DFT results

K4RuO5 (space group C2) by DFT (r2SCAN) -> average K Bader charge 0.84 e, average Ru Bader charge 2.13 e, average O Bader charge -1.09 e
Rh5Al6 (space group Immm, #71) by DFT (r2SCAN) -> average Rh Bader charge -2.39 e, average Al Bader charge 1.99 e
Y2ScN3 (space group Immm, #71) by DFT (r2SCAN) -> average Y Bader charge 1.96 e, average Sc Bader charge 1.89 e, average N Bader charge -1.94 e
La2YbSe4 (space group I-42d) by r2SCAN+rVV10 -> average La Bader charge 1.80 e, average Yb Bader charge 1.53 e, average Se Bader charge -1.28 e
Lu2Ge2O7 (space group P-1, #2) by DFT (r2SCAN) -> average Lu Bader charge 2.28 e, average Ge Bader charge 2.46 e, average O Bader charge -1.35 e
C4H4Li2O6 (space group C2) by r2SCAN+rVV10 -> average Li Bader charge 0.90 e, average H Bader charge 0.36 e, average C Bader charge 1.14 e, average O Bader charge -1.30 e
Fe9Ge (space group C2/m, #12) by DFT (r2SCAN) -> average Fe Bader charge 0.05 e, average Ge Bader charge -0.41 e
CuSn(PO4)2 (space group P21/m, #11) by r2SCAN+U -> average Cu Bader charge 1.36 e, average Sn Bader charge 2.70 e, average P Bader charge 3.88 e, average O Bader charge -1.48 e